We ran PBEsol on Mg₂CdSc₆In₃ intermetallic [C2/m] ((100) plane strained biaxially by -1.2%) and found that its calculated band gap is 0.0 eV. When Sc2TaNbO8 [P2] is calculated with HSE06, the lowest optical phonon at the zone centre (negative if imaginary) is 130.3 cm⁻¹. We ran PET-MAD-S 1.6 (machine-learned potential) on Nb4AuZnC2 [P-6m2] and found that its lowest optical phonon at the zone centre (negative if imaginary) is 58.29 cm⁻¹. When FeRhSi₂ (iron rhodium silicide) [P4/mmm] is calculated with HSE06, the bulk modulus is 204 GPa.